Simulation summary

GaSb (F-43m) with Te on 6.25% of the Sb sites (1.1×10²¹ cm⁻³), periodic array of neutral dopants, at the undoped r2SCAN+rVV10 lattice, no spin-orbit coupling by LAK on r2SCAN geometries (remark: not checked against measurements) => M_rms·V_cell for dopant scattering of electrons (q = 1.03 Å⁻¹, states 0.17 eV from Ec) 41 eV Å³